Calculated properties

KDA (potassium dihydrogen arsenate) [No. 122] was studied in DFT (r2SCAN), where its r2SCAN-calculated gap in the absence of spin-orbit effects equals 5.12 eV. SrLuIO$_{6}$ [No. 163] was studied in DFT (r2SCAN), where its r2SCAN-calculated gap in the absence of spin-orbit effects equals 3.16 eV. Rb$_{2}$Ac$_{2}$HfS$_{6}$ [No. 12] was studied in DFT (r2SCAN), where its r2SCAN-calculated gap in the absence of spin-orbit effects equals 2.83 eV. Within DFT (r2SCAN), calcium metatantalate [No. 162] is found to have a r2SCAN-calculated gap in the absence of spin-orbit effects of 4.75 eV. Experimentally, CaTa2O6 (phase not stated) has a band gap of 4.0 eV. Rb$_{3}$Pb$_{2}$PaO$_{6}$ [No. 164] was studied in DFT (r2SCAN), where its r2SCAN-calculated gap in the absence of spin-orbit effects equals 3.10 eV. Sr3GeN3 [R-3] was studied in DFT (r2SCAN), where its r2SCAN-calculated gap in the absence of spin-orbit effects equals 0.43 eV. CsIn(SO$_{4}$)$_{2}$ [No. 147] was studied in DFT (r2SCAN), where its r2SCAN-calculated gap in the absence of spin-orbit effects equals 5.06 eV. Li$_{2}$P$_{2}$Se$_{6}$ [No. 12] was studied in DFT (r2SCAN), where its r2SCAN-calculated gap in the absence of spin-orbit effects equals 1.36 eV. AlPoBr [No. 14] was studied in DFT (r2SCAN), where its r2SCAN-calculated gap in the absence of spin-orbit effects equals 2.77 eV. Within DFT (r2SCAN), C10H8BrN3O2 [P-1] is found to have a r2SCAN-calculated gap in the absence of spin-orbit effects of 2.56 eV. Within DFT (r2SCAN), K$_{3}$BiTe$_{3}$ [No. 198] is found to have a r2SCAN-calculated gap in the absence of spin-orbit effects of 1.77 eV. zirconium(IV) nitride [No. 166] was studied in DFT (r2SCAN), where its r2SCAN-calculated gap in the absence of spin-orbit effects equals 1.38 eV. In experiments on Zr3N4 (phase not stated), the band gap is 2.2 eV (approximate value). ordered Cs$_{1.5}$Na$_{0.5}$ZnSn [No. 6] was studied in DFT (r2SCAN), where its r2SCAN-calculated gap in the absence of spin-orbit effects equals 0.41 eV. C22H16Cl2N6O4 [P-1] was studied in DFT (r2SCAN), where its r2SCAN-calculated gap in the absence of spin-orbit effects equals 1.54 eV. PbAuO$_{2}$ [No. 2] was studied in DFT (r2SCAN), where its r2SCAN-calculated gap in the absence of spin-orbit effects equals 0.57 eV. Ba$_{3}$SnP$_{3}$ [No. 14] was studied in DFT (r2SCAN), where its r2SCAN-calculated gap in the absence of spin-orbit effects equals 1.05 eV.